Calculated properties

* bare W(110) slab, surface W atom (bonded to 10 W, and to O of the adsorbate; 0.1 Å above the adsorbate-free surface's top heavy atom; one of 3 alike) beside intact adsorbed EtCOOH, coverage = 0.88/nm2: r2SCAN+rVV10 smallest bonded W–W distance 2.68 angstrom, longest W-W bond distance 3.20 angstrom, surface–adsorbate W–O bond length 2.20 angstrom